The reaction Si-CH3 + HBr → Si-Br + CH4 of one molecule with one Si-CH3 bond in amorphous hydrogenated silicon carbonitride (a-SiCN:H) containing 39 at.% hydrogen (Si36N22C28H54 model) (at one 1.87 Å bond picked for a low product, with the attacked Si bonded to 2 N and 2 C, and the leaving C to 3 H and 1 Si at angles of 110°, 111° and 113° to the bond) was studied in r²SCAN+rVV10 (remark: this method missed its lab check on reaction energies; the glass is a bond-switching model), where its energy of reaction (referenced to the free gas and pristine glass, with the byproduct desorbed to the gas phase, negative when favorable) equals -1.37 eV. the reaction CH3CH(CH3)CH3* → CH3C(CH3)CH3* + H* on Hf/N-terminated HfN(100) was studied in rev-vdW-DF2 (remark: not checked against measurements; the program warned about an electronic state), where its surface reaction energy ΔE, each adsorbate in its own cell equals -0.11 eV. The reaction Hf(NO3)4 → Hf(NO3)3* + NO3* on amorphous MoO3 with an OH density of 4.1 nm⁻², as a model of native Mo oxide (1.46 nm² cell) was studied in HSE06-D3(BJ)//r²SCAN+rVV10 (remark: not checked against measurements; one patch of a glass that a learned potential made), where its E(adsorbed products) − E(separated reactants) equals 0.49 eV. Within r²SCAN+rVV10//rev-vdW-DF2, HCO_ad → CH_ad + O_ad on TiSi2(021) (C49 phase, Si termination, axes b > c > a) (remark: not checked against measurements) is found to have a surface reaction energy ΔE, each adsorbate in its own cell of -2.06 eV. Within rev-vdW-DF2, the reaction Ir(EtCp)(cod)* → Ir(EtCp)* + cod* on Ir(111) (cod: 1,5-cyclooctadiene) (remark: this method puts whole depositions too far uphill) is found to have a surface reaction energy ΔE, each adsorbate in its own cell of -2.14 eV. the reaction Al(iPr-amd)I2* → AlI2* + iPr-amd* on Al-terminated θ-CuAl2(001) (iPr-amd: N,N'-diisopropylacetamidinate) was studied in RPBE//rev-vdW-DF2 (remark: this method puts whole depositions too far uphill), where its surface reaction energy ΔE, each adsorbate in its own cell equals -1.21 eV. The reaction O-Hf(C5H5)(NMe2)2* → O-Hf(C5H5)(NMeCH2)* + HNMe2 (hydrogen transfer between ligands; following O-H* + HfCp(NMe2)3 → O-Hf(C5H5)(NMe2)2* + HNMe2; the grafted Hf is bonded to one O of the surface) on α-cristobalite SiO2(101) with 4.9 single silanols per nm² (1.63 nm² cell) was studied in r²SCAN+rVV10 (remark: not checked against measurements), where its reaction energy to infinitely separated products (best site among those sampled) equals 1.88 eV and its ΔE_rxn (adsorbed products, before desorption) equals 0.74 eV. the reaction CO* → C* + O* on Ru(0001) was studied in rev-vdW-DF2 (remark: not checked against measurements), where its surface reaction energy ΔE, each adsorbate in its own cell equals -0.25 eV. Within ωB97M-V//r²SCAN+rVV10 with a CCSD(T) cluster correction, the reaction SiH2Cl* + H* → SiH2* + HCl(g) (elimination from an adsorbed fragment; the group's Cl leaves with the other site's H, and its Si atom bonds to that site) at two neighbouring rebonded atoms at a step's foot (Si-SiH2Cl and Si-H) on otherwise H-covered Si(001)-2×1 with rebonded SB steps (4.73 nm² cell) (remark: not checked against measurements) is found to have a reaction energy with products at infinite separation of 2.18 eV, a ΔE_rxn (adsorbed products, before desorption) of 1.97 eV and a desorption energy E_des (gaseous product) of 0.21 eV. Within RPBE//r²SCAN+rVV10, the etch step HCl(g) → Cl (on 4 Ni) + H (on 2 Ni) (HCl breaking its H-Cl bond) on bare Ni(100) (0.96 nm² cell) (remark: not checked against measurements) is found to have an energy of reaction, separated reactants to product of -1.38 eV. SiH(CH3)3* dissociation into SiH(CH3)2* and CH3* on Co(0001) was studied in optB88-vdW//rev-vdW-DF2 (remark: not checked against measurements), where its surface reaction energy ΔE, each adsorbate in its own cell equals -0.81 eV. The reaction Si-CH3 + NH3 → Si-NH2 + CH4 of one molecule with one Si-CH3 bond in methylated silica glass (SiCOH) with three Si atoms for every two methyl groups (simulation cell Si27C18O45H54) (at one 1.83 Å bond picked as typical, with the attacked Si bonded to 3 O and 1 C, and the leaving C to 3 H and 1 Si at angles of 108°, 111° and 113° to the bond) was studied in PBE0-D3(BJ) on r²SCAN+rVV10 geometries (remark: the same calculation in r2SCAN+rVV10 missed its lab check on reaction energies; the glass is a bond-switching model), where its energy of reaction (referenced to the free gas and pristine glass, with the byproduct desorbed to the gas phase, negative when favorable) equals -0.73 eV. the reaction SiIOCH(CH2N(CH3)2)(CH3)* → SiOCH(CH2N(CH3)2)(CH3)* + I* on Ni/Si-terminated NiSi(111) was studied in RPBE//rev-vdW-DF2 (remark: not checked against measurements), where its surface reaction energy ΔE, each adsorbate in its own cell equals -1.15 eV. Within RPBE//rev-vdW-DF2, the reaction SiF2I* → SiFI* + F* on Si-terminated tetragonal MoSi2(112) (remark: not checked against measurements) is found to have a surface reaction energy ΔE, each adsorbate in its own cell of -0.04 eV. The reaction O-H* + Hf(NEtMe)4 → O-Hf(NEtMe)3* + HNEtMe (first ligand exchange) on hydroxylated monoclinic ZrO2(-111), with 2.3 terminal OH, 2.3 bridging OH and 2.3 H2O per nm² (1.33 nm² cell) was studied in HSE06-D3(BJ)//r²SCAN+rVV10 (remark: not checked against measurements), where its E(separated products) − E(separated reactants) equals -1.97 eV, its overall reaction energy at the best site found, separated reactants to separated products equals -2.81 eV, its energy of the adsorbed products relative to the separated reactants, before desorption equals -2.42 eV and its desorption energy E_des (gaseous product) equals 0.45 eV. The reaction Si-H* + Hf(NMe2)4 → Si-NMe2* + HfH(NMe2)3 (Hf(NMe2)4 = tetrakis(dimethylamido)hafnium) on (0001) face of 4H-SiC with a single hydrogen atom on every outermost silicon (0.98 nm² cell) was studied in optB88-vdW//r²SCAN+rVV10 (remark: not checked against measurements; on the hexagonally stacked one of this polytype's two terraces), where its E(separated products) − E(separated reactants) equals 0.82 eV. the reaction Al(N(CH3)2)3F* → Al(N(CH3)2)2F* + N(CH3)2* on Al-terminated γ-TiAl(110) was studied in RPBE//rev-vdW-DF2 (remark: this method puts whole depositions too far uphill), where its surface reaction energy ΔE, each adsorbate in its own cell equals -0.74 eV. the reaction Ti(cyclo[CCHCHCHCH])(N(CH3)2)3* → Ti(N(CH3)2)3* + cyclo[CCHCHCHCH]* on Al-terminated Al3Ti(110) was studied in optB88-vdW//rev-vdW-DF2 (remark: this method puts whole depositions too far uphill), where its surface reaction energy ΔE, each adsorbate in its own cell equals -0.39 eV. CN_ad → Cad + N_ad on Al/Co-terminated CoAl(110) was studied in rev-vdW-DF2 (remark: not checked against measurements), where its surface reaction energy ΔE, each adsorbate in its own cell equals 0.07 eV. Within RPBE//rev-vdW-DF2, the elementary step Mo(NH)Br3* → Mo(NH)Br2* + Br* on β-Mo2N(001) (Mo/N termination) (remark: this method puts whole depositions too far uphill; the program warned about an electronic state) is found to have a surface reaction energy ΔE, each adsorbate in its own cell of 0.14 eV. Within rev-vdW-DF2 on r²SCAN+rVV10 geometries, the reaction Si-C + HF → Si-F + H-C of one molecule with one Si-C bond in hydrogenated amorphous silicon carbide (SiC:H) with 42% H (modelled as Si40C44H60) (at one 1.9 Å bond picked for a low transition state, with the attacked Si bonded to 4 C, and the leaving C to 4 Si at angles of 86°, 121° and 122° to the bond) (remark: the same calculation in r2SCAN+rVV10 missed its lab check on reaction energies; the glass is a bond-switching model) is found to have a ΔrE relative to the infinitely separated molecule and glass, negative if exoergic of 0.32 eV. CH3C(C)CH3* dissociation to CH3C(C)CH2* + H* at the (110) surface of tungsten was studied in optB88-vdW//rev-vdW-DF2 (remark: not checked against measurements), where its surface reaction energy ΔE, each adsorbate in its own cell equals -0.57 eV. Within rev-vdW-DF2 on r²SCAN+rVV10 geometries, the reaction Al-O + HBr → Al-Br + H-O of one molecule with one Al-O bond in amorphous-phase Al2O3 (at one 1.74 Å bond picked as typical, with the attacked Al bonded to 4 O, and the leaving O to 3 Al at angles of 114° and 116° to the bond) (remark: the same calculation in r2SCAN+rVV10 missed its lab check on reaction energies; a learned potential made the glass; other bonds change too; the search is unsure in glasses with a metal; the attacked bond doesn't fully break) is found to have a ΔrE relative to the infinitely separated molecule and glass, negative if exoergic of 1.42 eV. Within RPBE//rev-vdW-DF2, the reaction Al(N(CH3)2)F* → AlF* + N(CH3)2* on Al/Ir-terminated IrAl(110) (remark: this method puts whole depositions too far uphill) is found to have a surface reaction energy ΔE, each adsorbate in its own cell of 0.60 eV.